DFT results

## monoclinic C₂I₄O₂Pt₂ in C2/c, at 4 GPa
rVV10 results
volume: 24 A^3/atom

## Sr2FeAsO6 in I4/m, spins ferromagnetic
HLE17 results
remark: doubtful
hole effective mass (harmonic mean over directions): 1.379 m₀